Computed values

According to r2SCAN, Au2AgMg3 [P4/mmm, tetragonal] has a ΔEf of -0.48 eV per atom.

At the r2SCAN+rVV10 level, TiK2P2 [Ibam, orthorhombic] shows a ΔEf of -0.82 eV per atom.

According to r2SCAN, ZrCuRbS3 [Cmcm, orthorhombic] has a ΔEf of -1.49 eV per atom.

According to r2SCAN+rVV10, C7H4CdN4O3 [P2_1/c, monoclinic] has a ΔEf of -0.37 eV per atom.

At the r2SCAN level, AuV4GeN2 [P-6m2, hexagonal] shows a ΔEf of -0.77 eV per atom.

According to r2SCAN, SnGaPd4Sc2 [R-3m, rhombohedral] has a ΔEf of -0.88 eV per atom.

At the r2SCAN+rVV10 level, Cs2Ce2CrSe6 [C2/m] shows a ΔEf of -1.60 eV per atom.

At the r2SCAN+rVV10 level, PaSrNa2S4 [I-4m2, tetragonal] shows a ΔEf of -1.89 eV per atom.